First-principles data

α-As2Se3, Nb_As, 4e Wyckoff site, 3 Se neighbours, mean distance 2.43 Å; DD-RSH-CAM; minimum Nb–Se interatomic distance in charge state +2: 2.34 Å; displacement of Nb from the lattice site in charge state +2: 0.65 Å; minimum Nb–Se interatomic distance in charge state +1: 2.43 Å; displacement of Nb from the lattice site in charge state +1: 0.64 Å; minimum Nb–Se interatomic distance in charge state 0: 2.49 Å; displacement of Nb from the lattice site in charge state 0: 0.50 Å